First-principles data

r²SCAN+rVV10 gives a neutral Y atom on Al's site in clean AlN(000-1)-(2×2) surface with Al adatoms (lateral cell area of 1.00 nm²) (remark: this method missed its lab check) an adatom-site segregation energy from layer 6, negative if favorable of -3.19 eV, an E_seg (layer 6 → layer 2), negative if favorable of -2.50 eV and a fourth-layer segregation energy, referenced to the sixth layer, negative if favourable of -0.05 eV.